Computed values

With r2SCAN meta-GGA, we obtain for Co13Ni3 (Amm2, No. 38) a lattice constant a of 4.932 Å, a lattice constant b of 8.015 Å and a lattice constant c of 8.594 Å.
With HSE06 hybrid DFT, we obtain for a film with its surfaces parallel to the (001) planes of In2ScZn (~7 Å thick ({0001} of the parent hexagonal lattice)) (remark: doubtful) a density of states within about 0.2 eV of the Fermi level of 0.491 states/eV per atom.
Calculations on the (001) surface of CaMgAuAl (C2/m) (7.6 Å film) with r2SCAN meta-GGA yield a density of states within about 0.2 eV of the Fermi level of 0.546 states/eV per atom.
Calculations on an ultrathin sheet of C3NH5Br (P-1, No. 2) (layer number N = 1) with r2SCAN meta-GGA (remark: doubtful) yield an electron effective mass of 2.20 electron masses.
Calculations on the (100) surface of LaIr2GeSi (I4mm) (16.5 Å film) with HSE06 hybrid DFT (remark: doubtful: it includes the strain energy of another functional's geometry) yield a surface energy of 1.76 J/m².
Calculations on Al4Cu2Rh (Cmmm, No. 65) with SOGGA yield a density of states within about 0.4 eV of the Fermi level of 0.233 states/eV per atom.
With PET-OMat-S (machine-learned potential), we obtain for a Ca_Ba center in frankdicksonite (BaF2) (1 in every 8 substituted) a substitution energy of 0.40 eV.
With HSE06 hybrid DFT, we obtain for Ge3SeTe2(11-20) surface (P3m1, No. 156) (slab thickness = 4.1 Å) a computed band gap of 1.34 eV.